Task: estimate the r²SCAN result for the (100) face of VCo4Ga3 [#139] (film 8.0 angstroms in thickness) (remark: doubtful).
Answer: net magnetic moment μ 0.40 μ_B/atom

Q: What does HSE06 give for the (110) face of Co5Si [#123] (film 7.3 angstroms in thickness) (remark: doubtful: the cells may be in different spin or electronic states, so their differences needn't come from the stated change)?
A: The net magnetic moment μ is 1.43 μ_B/atom.

Q: What does PBEsol give for the (11-20) face of Mn4AuC2As [#187] (film 7.4 angstroms in thickness)?
A: The net magnetic moment μ is 1.11 μ_B/atom.

Task: estimate the r²SCAN result for Nb5Fe [#12].
Answer: net magnetic moment μ 0.09 μ_B/atom

Q: What does v2-sregTM give for GdAg2 [#139]?
A: The net magnetic moment μ is 2.41 μ_B/atom.

Task: estimate the PBEsol result for a (11-20)-oriented slab of IrCu3Al6 (~8 Å thick, outermost Al replaced by Co).
Answer: net magnetic moment μ 0.43 μ_B/atom

Q: What does mBEEF give for CaRuPb2O6 [#14]?
A: The net magnetic moment μ is 0.20 μ_B/atom.

Task: estimate the HSE06 result for the (10-10) face of FeCo5 [#164] (film 13.6 angstroms in thickness) (remark: doubtful: the cells may differ in a second way, such as a distortion that only some of them made, so their differences needn't come from the stated change).
Answer: net magnetic moment μ 2.03 μ_B/atom

Q: What does LDA give for the (100) face of FeRhPd [#129] (film 6.7 angstroms in thickness)?
A: The net magnetic moment μ is 1.22 μ_B/atom.

Task: estimate the r²SCAN result for the (010) surface of MnB4 [Pnnm] (13.3 Å film).
Answer: net magnetic moment μ 0.20 μ_B/atom

Task: estimate the r²SCAN result for the (010) face of Fe2PtNi4 [#8] (film 6.4 angstroms in thickness).
Answer: net magnetic moment μ 1.39 μ_B/atom

Q: What does HSE12 give for a (100)-oriented slab of PtB (~8 Å thick, outermost Pt replaced by Co)?
A: The net magnetic moment μ is 0.48 μ_B/atom.

Q: What does HSE06 give for the (110) face of Fe2Al [#139] (film 10.1 angstroms in thickness)?
A: The net magnetic moment μ is 1.83 μ_B/atom.

Q: What does r²SCAN+rVV10 give for the (110) face of MnBiO4 [#141] (film 10.2 angstroms in thickness)?
A: The net magnetic moment μ is 0.33 μ_B/atom.

Task: estimate the PBEsol result for the (10-10) face of IrCo5 [#189] (film 11.3 angstroms in thickness).
Answer: net magnetic moment μ 1.51 μ_B/atom

Q: What does r²SCAN give for the (100) face of Cs2OsCl5Br [#107] (film 7.3 angstroms in thickness)?
A: The net magnetic moment μ is 0.22 μ_B/atom.